First-principles data

Within r²SCAN, SrMnSbO6 [P312] is found to have a mean Mn spin moment together with the spin it induces in its surroundings of 1.99 μ_B.

Within r²SCAN, NaOsF8 [P4/nmm, tetragonal] is found to have a mean Os spin moment together with the spin it induces in its surroundings of 1 μ_B.

Within r²SCAN, YFeRuGe2 [I-4m2] is found to have a mean Fe spin moment together with the spin it induces in its surroundings of 3.01 μ_B.

Within r²SCAN, Zr6CoGa2 [P-62m, hexagonal] is found to have a mean Co spin moment together with the spin it induces in its surroundings of 0.07 μ_B.